Calculated properties

Ge1 P1 Rb3 Se7 (P$\bar{1}$) was studied in r2SCAN+rVV10, where its elastic constant C$_{45}$ equals 0.0 GPa, its elastic constant C$_{46}$ equals -0.2 GPa and its elastic constant C$_{56}$ equals 1.4 GPa.

Within r2SCAN meta-GGA, Hf6 O1 Zn6 (Fd$\bar{3}$m) is found to have a lightness (L*) of 77, an a* of 1, a CIELAB b* (+ yellow, − blue) of 1 and a C*$_{ab}$ of 2.